orthorhombic CaGeN2 (space group Pna2_1, #33)
functional: r2SCAN
density: 4.31 g/cm³
energy above competing phases: 9 meV/atom
cohesive energy: 4.68 eV/atom